Calculated properties

Task: estimate the r²SCAN+rVV10 with HSE06 band edges result for P4₂/mnm GeO₂(110) on Pbcn Rh₂S₃(100).
Answer: barrier height for holes going from the film to the substrate -2.69 eV and barrier height for electrons going from the substrate to the film -0.09 eV

Q: What does r²SCAN+rVV10 with HSE06 band edges give for Pnma Sb2S3(100) on P-4m2 AlInP2(100) [zincblende (110)]?
A: The barrier height for holes going from the film to the substrate is 0.06 eV and the barrier height for electrons going from the substrate to the film is -0.34 eV.

Task: estimate the r²SCAN+rVV10 with HSE06 band edges result for P21/m TiS3(001) on Imma NiFe2O4(100) [spinel (110)].
Answer: barrier height for holes going from the film to the substrate 0.55 eV and barrier height for electrons going from the substrate to the film -0.88 eV

Task: estimate the r²SCAN+rVV10 with dielectric-dependent hybrid r²SCAN band edges result for F4̄3m ZnSe(110) on F4̄3m GaP(110).
Answer: barrier height for holes going from the film to the substrate -0.66 eV

Task: estimate the r²SCAN+rVV10 with HSE06 band edges result for P-4m2 AlInP2(100) [zincblende (110)] on Pnma SrCO3(001).
Answer: barrier height for holes going from the film to the substrate 2.32 eV and barrier height for electrons going from the substrate to the film -1.90 eV

Task: estimate the r²SCAN+rVV10 with HSE06 band edges result for P42/nmc ZrO2(100) on F-43m ZnS(100).
Answer: barrier height for holes going from the film to the substrate -2.24 eV and barrier height for electrons going from the substrate to the film 0.05 eV

Q: What does r²SCAN+rVV10 with HSE06 band edges give for Fm-3m MgSe(100) on Pnma YScO3(001)?
A: The barrier height for holes going from the film to the substrate is 1.40 eV and the barrier height for electrons going from the substrate to the film is -2.37 eV.

Task: estimate the r²SCAN+rVV10 with HSE06 band edges result for F4̄3m AlAs(111)A on R3̄m Bi₂Se₃(0001).
Answer: barrier height for holes going from the film to the substrate -0.73 eV